First-principles data

crystal & system & functional & remark & ΔE_seg,FS from substitutional bulk Mo, solute in as-cleaved position, negative if bound [eV] \\
\hline
Cl solute at the Σ9(221)[1-10] STGB in bcc Mo & one solute atom per 0.89 nm² & DFT (r2SCAN) & not checked against measurements & -6.35 \\